Formula & Symmetry & Case & Theory & Result \\
\hline
AsCs2PPb2 & R3m & - & r2SCAN50 & calculated lowest direct band-gap energy E_dir 2.238 eV \\
As3PSn2Zn2 & C2 & - & GW (G₀W₀@HSE06) & calculated lowest direct band-gap energy E_dir 1.069 eV \\
Ga2Si2S7 & C2/m & - & evGW0@r2SCAN & calculated lowest direct band-gap energy E_dir 2.774 eV \\
AlAsGaP & P3m1 & biaxially strained by +3% in the (0001) plane & WC & calculated lowest direct band-gap energy E_dir 0.701 eV \\
AgCNSe & Pnnm & in the unit cell of AgCNS & DD-r2SCANH & calculated lowest direct band-gap energy E_dir 3.912 eV; median optical transition energy E_med 8.020 eV \\
thiourea (CH4N2S) & Pnma & - & B3PW91 & calculated lowest direct band-gap energy E_dir 4.989 eV \\
Cs2H6Si & Fm-3m & uniaxial [001] strain of +2% & DFT-HSE06 & calculated lowest direct band-gap energy E_dir 3.715 eV; E_strain 0.379 meV/atom; axial stress under uniaxial loading (tensile positive) 0.427 GPa \\
C18H8N4O2 & C2/m & pressurized to 1.5 GPa & SG4 & calculated lowest direct band-gap energy E_dir 1.310 eV \\
Ag2Sc2SeTe3 & Pc & in the unit cell of Ag2In2Te3Se & DFT-HSE06 & calculated lowest direct band-gap energy E_dir 2.574 eV \\
C4FeO4 & Ibam & uniaxial [100] strain of +2% & r2SCAN0 & calculated lowest direct band-gap energy E_dir 4.252 eV \\
PbCd2ZnSe4 & Cm & -0.8% biaxial strain in the (010) plane & B3LYP & calculated lowest direct band-gap energy E_dir 2.242 eV \\
As2BiInSe2Te4 & Pm & biaxially strained by +1.5% in the (001) plane & DFT-HSE06 & calculated lowest direct band-gap energy E_dir 0.651 eV \\